Simulation summary

(101) surface of α-cristobalite SiO2 with a single-silanol density of 4.9 nm⁻², surface Si atom (bonded to 3 O, and to F of the adsorbate; 0.8 Å below the adsorbate-free surface's top heavy atom) beside adsorbed atomic F, coverage 0.61 per nm²
functional: r²SCAN+rVV10
remark: at best metastable, as a reacted form is lower; a bond of the surface opens
shortest Si-O bond distance: 1.60 Å
longest Si–O bond: 1.64 Å
surface–adsorbate Si–F bond length: 1.58 Å